First-principles data

According to DFT (r2SCAN), Hf2CuGe2 in C2/m has an upshift of the highest-wavenumber Raman line at 1% compressive linear strain of 15.6 1/cm.